Computed values

AlN (aluminum nitride) (F-43m, no. 216), Hf_Al center, 3.7% Hf substitution
functional: DFT-PBEsol
remark: doubtful
total magnetization of the cell: 0.333 μ_B
largest local magnetic moment (spin contribution): 0.015 μ_B